Simulation summary

## prereaction complex for the ligand exchange InCl₃(g) + Ga(CH₃)₃(g) → In(CH₃)Cl₂(g) + Ga(CH₃)₂Cl(g), 2S+1 = 1
ωB97X-D3(BJ) results
In-Cl bond length (bond that breaks during the reaction): 2.31 Å
MBO of the In–Cl bond that breaks in the reaction: 1.00
Ga-C bond length (bond that breaks during the reaction): 2.02 Å
MBO of the Ga–C bond that breaks in the reaction: 0.87
In–C distance (bond formed in the reaction): 2.54 Å
In–C Mayer BO (bond made in the reaction): 0.39

## the transition state of the gas-phase protolysis InH2Cl + H2 → InH3 + HCl, singlet path
ωB97X-D3(BJ) results
r_In–Cl (breaking bond): 2.71 Å
bond order (Mayer) of the In–Cl bond undergoing cleavage: 0.41
H···H distance (breaking bond): 1.17 Å
Mayer bond order of the breaking H-H bond: 0.30
r_In–H (forming bond): 1.87 Å
BO_Mayer(In–H) of the forming bond: 0.59

## gas-phase protolysis transition state [InCl₃···CH₃C(O)OH]‡ leading to In(CH₃C(O)O)Cl₂ + HCl, singlet-state reaction
ωB97X-D3(BJ) results
r_In–Cl (breaking bond): 2.68 Å
bond order (Mayer) of the In–Cl bond undergoing cleavage: 0.38
r_H–O (breaking bond): 1.75 Å
bond order (Mayer) of the H–O bond undergoing cleavage: 0.05
r_In–O (forming bond): 2.09 Å
BO_Mayer(In–O) of the forming bond: 0.83

## vapor-phase conversion of InCl₃ and In(CH₃)₃ into In(CH₃)Cl₂ and In(CH₃)₂Cl by exchange of ligands
ωB97X-D3(BJ) results
length of the reacting In–Cl bond in the first reactant: 2.28 Å
Mayer bond order of the first reactant's reacting indium–chlorine bond: 1.06
Hirshfeld partial charge on the In atom of the first reactant: 0.67 e
separation between the In and C atoms of the second reactant's reacting bond: 2.15 Å
Mayer's bond order for the reacting indium-carbon bond in the second-listed reactant: 1.03
net atomic charge of In in the second reactant from Hirshfeld analysis: 0.60 e